Simulation summary

formula	symmetry	case	theory	remark	Eb (Ti_Hf²⁻ + v_Hf⁴⁻ -> (Ti_Hf–v_Hf)⁶⁻, energy released on pairing) [eV]
o-HfO₂	Pca2₁	vacancy–titanium complex (v_Hf–Ti_Hf)	PBE0	Ti_Hf–v_Hf(-6) may not be converged; Ti_Hf–v_Hf can rearrange into a lower defect; v_Hf(-4) may not be converged; v_Hf can rearrange into a lower defect	-0.96